DFT results

Q: What does r2SCAN+rVV10 give for KNa2HfCl8 (space group P2/m)?
A: The shortest Hf–Cl bond length is 2.45 Å, the first-neighbor distance r(Cl–Cl) is 2.72 Å, the shortest Na–Cl bond length is 2.74 Å and the shortest K–Cl bond length is 3.13 Å.